First-principles data

formula, system, theory, shortest I–Ru bond length between adsorbate and surface [Å], intra-adsorbate I–H bond length [Å]
HI on the hfac-covered Ru(0001) surface (1.3 hfac nm⁻²), "1.59 nm² cell, hfac: hexafluoroacetylacetonate", rev-vdW-DF2, 2.75, 1.69